Computed values

[r²SCAN+rVV10] clean Si(100)-p(2×2) with buckled dimers, band of the symmetric C-H stretch of CH3 bonded to Si (3 modes per cell) at the reacting site after the step SiMe3(NMe2) → SiMe3* + NMe2*, 1.2 nm² supercell (remark: the product may have lower forms): avg. bond length (stretching bonds) = 1.095 Å, longitudinal interatomic force constant (Cartesian IFC) of the bond = 29.8 eV/Å²
[r²SCAN+rVV10] α-cristobalite SiO2(101) with 4.9 single silanols per nm², band of the antisymmetric C-H stretch of CH3 bonded to N (the higher in wavenumber of 2 such; 3 modes per cell) at the reacting site after the step O-H* + HfCp(NMe2)3 → O-Hf(C5H5)(NMe2)2* + HNMe2, 1.6 nm² cell (remark: the product may have lower forms): avg. bond length (stretching bonds) = 1.092 Å, longitudinal interatomic force constant (Cartesian IFC) of the bond = 29.9 eV/Å²
[r²SCAN+rVV10] hydroxylated m-HfO2(-111) with 2.3 terminal and 2.3 bridging OH groups per nm², band of the O-H stretch of OH bonded to Hf (one mode per cell) at the reacting site before the step O-H* + WF6 → O-WF5* + HF, 1.3 nm² supercell: avg. bond length (stretching bonds) = 0.961 Å, longitudinal interatomic force constant (Cartesian IFC) of the bond = 49.7 eV/Å²